First-principles data

1. unsupported 6-cation-layer (001) slab cleaved from ferroelectric o-HfO$_{2}$ (Pca21), polar axis c, 1×2 cell, with 2 × (OH⁻ added on the positive face and H⁺ added on the negative face), doped with 1 Al for Hf and 1 F for O per 52 Å² cell, dopants in the outermost cation layer at the polarization's positive face: PBEsol on r2SCAN+rVV10 geometries (remark: the same calculation in r2SCAN+rVV10 missed its lab check) segregation energy from the film's middle (negative if favorable) -1.189 eV per Al